crystal & space group & functional & remark & formation energy from the elements [eV per atom] & expt. \\
\hline
WC-type NbN & P$\bar{6}$m2 & PBE & - & -1.2 & NbN (phase not stated): formation enthalpy = -237.7 kJ/mol (298 K) \\
rhombohedral Zr$_{4}$CN$_{3}$ & R$\bar{3}$m & SevenNet-0 (machine-learned potential) & - & -1.5 & - \\
WMo3S3Te5 & Pm & PBEsol & doubtful: it includes the strain energy of another functional's geometry & -0.5 & - \\
PbZn4Se5 & R3m & PBE & doubtful: it includes the strain energy of another functional's geometry & -0.6 & - \\